Simulation summary

With PBEsol+DMFT, we obtain for Sr3ZnCuO5 [Imm2] a largest unscreened (instantaneous) d-shell local moment of 0.662 μB.
With PBEsol+DMFT, we obtain for Sr2CuO3 [Immm] (uniaxial strain ∥ [001]: +2%, transverse dimensions constant) a largest unscreened (instantaneous) d-shell local moment of 0.764 μB.